DFT results

Calculations on a (100)-oriented surface of calcium ferrite (CaFe₂O₄) (Ca-terminated, with O beneath) with r2SCAN+U yield an offset of occupied surface levels above the VB edge of 0.25 eV, a depth of empty surface states below the conduction band minimum of 0.13 eV and an isotropic part of the surface stress tensor (positive for tension) of -0.2 N/m.
Calculations on the Al_Sc defect in Sc₄C₃ (I4̄3d, cubic) (defect formation energy minimized over growth conditions) with r2SCAN with HSE06 band edges yield a formation energy with the Fermi level at midgap of 1.02 eV.
With DFT-HSE06, we obtain for TaAsO₄ (C2/m, monoclinic) a computed electronic band gap of a single layer of 5.01 eV.
With DFT-r2SCAN, we obtain for the L12 ZrAl₃(111) surface (Pm3̄m, cubic) (ZrAl₃-terminated, with ZrAl₃ beneath) a specific surface energy of 1.09 J m-2.
With r2SCAN+rVV10, we obtain for the (100) surface of Ge2TeSe (Pm) (ending in Te over Ge) a vacuum work function of 4.79 eV.
With DFT-HSE06, we obtain for the MgTi₂(PO₄)₃(112̄6) surface (R3̄c, rhombohedral) (terminated by O (out of 4 O), with 2 O, O (out of P₂O), 2 Ti, PO₃, half a layer of Mg, 2 P (out of P₂O), 3 O (out of 4 O) and O beneath, from the bulk band edges) an ionisation energy of 5.36 eV.
With r2SCAN+rVV10, we obtain for the Sc₂Te₃(010) surface (C2/m, monoclinic) (ScTe₂-terminated, with Sc₂Te₂ beneath) an isotropic part of the surface stress tensor (positive for tension) of 0.1 N/m.
Calculations on interstitial H in CaWO4 (I41/a) with r2SCAN with HSE06 band edges (remark: further charges may be stable) yield an E_ZPL (hole capture, initial charge -1) of 4.11 eV, a reorganization energy for hole capture by the q = -1 defect of 2.57 eV, a luminescence band maximum for radiative capture of a hole by the defect with charge -1 of 1.54 eV and a free-to-bound emission linewidth at 300 K (hole capture in charge state -1) of 0.95 eV.
Calculations on the Cu₂HgSiTe₃S(010) surface (Cm, monoclinic) (CuTe-terminated, with HgSiTeS beneath, from the bulk band edges) with r2SCAN+rVV10 yield an ionisation energy of 5.11 eV.
Calculations on the Sr₂Pt₂Cd(011) surface (Immm, orthorhombic) (terminated by half a layer of Cd, with Pt beneath) with DFT-r2SCAN yield a specific surface energy of 0.74 J m-2.
Calculations on the Zr_Y defect in KNa₂YSi₆O₁₅ (Imma, orthorhombic) with DFT-HSE06 (remark: further charges may be stable) yield a (+1/0) thermodynamic transition level above the valence band edge of 5.89 eV and a (+1/0) thermodynamic transition level below the conduction band edge of 0.82 eV.
With r2SCAN with HSE06 band edges, we obtain for the V_Er defect in ErPO₄ (I4₁/amd, tetragonal) an unpaired electron count excluding 4f shells at charge -2 of 1 and an unpaired electron count excluding 4f shells at charge -3 of 0.00.
Calculations on the (001) surface of alpha-Hf2O(PO4)2 (C2/m) (ending in HfO3 over OP, from the bulk band edges) with DFT-HSE06 yield an electron affinity χ of 0.70 eV.
With DFT-r2SCAN, we obtain for the L12 CuAu₃(110) surface (terminated by half a layer of Au, with CuAu beneath) an Au surface-atom displacement along the outward normal, referenced to the slab center of -0.15 Å.
Calculations on the Si_Sb defect in LaPdSbO₆ (P312, trigonal) with r2SCAN with HSE06 band edges (remark: further charges may be stable) yield a zero-phonon energy for electron capture at a centre of charge 0 of 2.31 eV, a relaxation energy E_rel (electron capture, initial charge 0) of 0.42 eV, an average phonon energy for electron capture in charge state 0 of 59 meV, a HR factor S, lower limit (e⁻ capture, charge state 0) of 7.0, a classical NMP barrier (e⁻ capture, initial charge state 0) of 2.14 eV and a PL peak position for radiative electron capture by the 0 charge state of 1.89 eV.
Calculations on the F_O defect in C₃H₃InO₆ (P6₃, hexagonal) (Wyckoff position 6c at (0.02, 0.58, 0.76)) with DD-RSH-CAM (remark: further charges may be stable) yield a (+1/-1) thermodynamic transition level above the valence band edge of 6.02 eV and a (+1/-1) thermodynamic transition level below the conduction band edge of 3.91 eV.